First-principles data

Formula, System, Method, Remark, Lower principal in-plane strain from the bulk's lattice (positive if tensile) [%], Higher principal in-plane strain from the bulk's lattice (positive if tensile) [%], Energy gained by relaxing the in-plane lattice [meV per cation]
a free-standing (100) film of 8 cation layers cut from polar orthorhombic (Pca21) Hf0.5Zr0.5O2, "polar axis c, Hf and Zr in alternate planes, in-plane lattice relaxed, with areas as cut, bare, faces named by its polarization as cut", r2SCAN+rVV10, "not checked against measurements; the film left that phase as it relaxed, and what it became depends on the search", -5.54, 7.18, 70.7